DFT results

HSE run on Hf3ZrCN3 (Immm, No. 71) finished: average DOS within approximately ±0.2 eV of the Fermi level = 0.221 states/eV per atom
GGA-PBEsol run on ScHfSnN (P-3m1, No. 164) (remark: without LO-TO splitting) finished: highest-frequency Γ mode without LO–TO splitting = 532 cm⁻¹
OFR2 run on CaIn2Ge2 (P-3m1, No. 164) finished: formation enthalpy = -0.33 eV/atom
HSE12s run on As3PS6 (Pm, No. 6) finished: theoretical band gap = 1.23 eV
r²SCAN run on IrAgCu2 (P4/mmm, No. 123), under 5 GPa finished: average DOS within approximately ±0.2 eV of the Fermi level = 0.855 states/eV per atom, Fermi velocity averaged over the Fermi surface = 3.662 10⁵ m/s
r²SCAN run on In4BNP4 (R3m) finished: density = 4.863 g/cm³, average distance from each atom to its closest neighbor = 2.270 Å, cell parameter a = 3.862 Å, c-axis length = 48.22 Å, average distance from the In site to the atoms in its nearest-neighbour shell = 2.422 Å
GGA-PBEsol run on Cu2MgSiS3Te (Cm, No. 8) (remark: without LO-TO splitting) finished: highest-frequency Γ mode without LO–TO splitting = 480 cm⁻¹
HSE run on CdGaSbSe (R3m, No. 160) finished: theoretical band gap = 0.89 eV
GGA-PBEsol run on LaCoPoO6 (P312, No. 149) finished: elastic stiffness coefficient c33 = 169.9 GPa, elastic stiffness coefficient c44 = 56.79 GPa, Voigt-Reuss-Hill Poisson ratio ν_VRH = 0.332, longitudinal wave velocity of the polycrystalline aggregate = 5.537 km s⁻¹, transverse elastic wave velocity in the polycrystal = 2.776 km s⁻¹, Debye temperature derived from elastic moduli = 389.4 K
mBEEF run on La2Al2Te (R-3m) finished: average DOS within approximately ±0.2 eV of the Fermi level = 0.455 states/eV per atom
MS-B86bl run on RuIrNi2Al4 (Pmm2, No. 25) finished: average DOS within approximately ±0.2 eV of the Fermi level = 0.429 states/eV per atom
HSE run on NbAu5 (Cmmm, No. 65) finished: mean atomic volume = 17.6 Å³/atom
GGA-PBEsol run on V6CuAg3 (Amm2, No. 38) finished: longitudinal wave velocity of the polycrystalline aggregate = 5.323 km s⁻¹, transverse elastic wave velocity in the polycrystal = 2.517 km s⁻¹, Debye temperature derived from elastic moduli = 350.2 K
HSE run on chalcopyrite ZnSiP2 (I-42d), +1.6% uniaxial strain along [100], other dimensions held finished: theoretical band gap = 2.01 eV [measured: unstrained ZnSiP2 (chalcopyrite, I-42d): band gap 2.07 eV (298 K, pseudodirect, possibly indirect)]
r²SCAN run on monoclinic barium bismuthate (C2/m, No. 12) finished: minimum distance from O to its nearest neighbors = 2.127 Å, maximum distance from O to its first-shell neighbors = 2.303 Å
TM run on Al5NAs4 (Imm2, No. 44) (remark: doubtful: the gap is so narrow that the bands may be crossed or inverted) finished: theoretical minimum direct energy gap = 0.212 eV
BEEF-vdW run on RbAuS2 (P4/mbm, No. 127) finished: lowest zone-center optical phonon frequency (negative if imaginary) = 25.58 cm⁻¹
GFN1-xTB (tight binding) run on CGe2Si5 (P3m1, No. 156) finished: lowest zone-center optical phonon frequency (negative if imaginary) = 55.85 cm⁻¹
HSE run on Zr2RuZn (P4/mmm, No. 123) finished: mean atomic volume = 17.8 Å³/atom
PBEsol+SOC run on Fe2Co3Ge (P-3m1), -3% uniaxial strain along [0001], other dimensions held finished: average DOS within approximately ±0.2 eV of the Fermi level = 0.888 states/eV per atom, largest atomic spin magnetic moment = 2.753 Bohr magnetons, maximum on-site orbital magnetic moment (absolute value) = 0.061 Bohr magnetons
rVV10 run on LuBiO2I2 (P4mm, No. 99) finished: directionally averaged hole effective mass (harmonic mean) = 0.654 m0, GH = 21.80 GPa, modulus of elasticity (Hill average) = 54.95 GPa, elastic stiffness coefficient c11 = 114.4 GPa, elastic stiffness coefficient c12 = 36.92 GPa
HSE06+D3(BJ) run on TiSnS3Se (Pm, No. 6) finished: mean atomic volume = 20.8 Å³/atom
GGA-PBEsol run on Ru2B (Pnnm) finished: average DOS within approximately ±0.4 eV of the Fermi level = 0.884 states/eV per atom, largest normal-mode wavenumber at the simulation cell's Brillouin-zone center = 683.2 cm⁻¹
r²SCAN run on Rb2HfIBr5 (I4mm, No. 107) (remark: doubtful) finished: average electron effective mass = 1.35 m0
PET-OMat-S (machine-learned potential) run on Sr2ZnCd3Sn2Si2 (C2) finished: lowest zone-center optical phonon frequency (negative if imaginary) = -46.60 cm⁻¹
r2SCAN+D3(BJ)-ATM run on SrGeP2O8 (C2/m), +0.5% uniaxial strain along [010] finished: average high-frequency dielectric constant = 2.807, n_avg (long-wavelength limit, mean over directions) = 1.675
HSE run on HfTiSnO6 (P312, No. 149) finished: mean atomic volume = 11.4 Å³/atom
DFT-LDA run on CoPdSi (F-43m, No. 216) finished: average DOS within approximately ±0.2 eV of the Fermi level = 0.638 states/eV per atom, Fermi velocity averaged over the Fermi surface = 4.277 10⁵ m/s
AK13 run on monoclinic gallium sesquisulfide finished: average high-frequency dielectric constant = 4.740, n_avg (long-wavelength limit, mean over directions) = 2.177 [measured: Ga2S3 (γ, F-43m): electronic permittivity 5.8 (298 K, infrared reflectivity)]
r2SCAN+rVV10 run on PbSc2HfO6 (R3) finished: mean atomic volume = 12.9 Å³/atom
GAM run on YCd2AsO6 (R3, No. 146) finished: average high-frequency dielectric constant = 4.452, n_avg (long-wavelength limit, mean over directions) = 2.110, birefringence n∥ − n⊥ relative to the optic axis = -0.055
PET-OMAD-S (machine-learned potential) run on B2CS (I-42d) (remark: without LO-TO splitting) finished: highest-frequency Γ mode without LO–TO splitting = 1006 cm⁻¹